Task: estimate the PBEsol+DMFT result for V2In2C [P63/mmc].
Answer: calculated band gap 0.00 eV

Q: What does PBEsol give for AlIrRh [Fmmm]?
A: The density of states within about 0.2 eV of the Fermi level is 0.583 states/eV per atom.

Q: What does r²SCAN give for ZnLiPtPd [I4/mmm]?
A: The density is 11.61 g/cm³, the mean distance to the nearest neighbour is 2.579 Å, the lattice constant a is 4.254 Å, the lattice constant c is 11.82 Å and the mean distance from the Li site to its 12 nearest neighbours is 2.710 Å.

Q: What does mBJ give for BiSrCs [P4/nmm] (P = 3 GPa)?
A: The calculated band gap is 2.04 eV.

Q: What does optPBE-vdW give for GaNb4C2P [P-6m2]?
A: The density of states within about 0.2 eV of the Fermi level is 0.391 states/eV per atom.

Q: What does HSE06@PBE give for CdPbSe2 [P3m1]?
A: The calculated band gap is 1.51 eV.

Task: estimate the HSE06 result for Pt6MnCd5 [Immm].
Answer: density of states within about 0.4 eV of the Fermi level 0.206 states/eV per atom, spin polarisation near the Fermi level -4.30 % and largest spin moment on one atom 4.487 μB

Q: What does SevenNet-l3i5 (machine-learned potential) give for V3B2 [P4/mbm] (+0.8% biaxial strain in the (001) plane)?
A: The energy relative to the unstrained cell is 1.685 meV/atom and the mean in-plane stress, positive in tension is 3.436 GPa.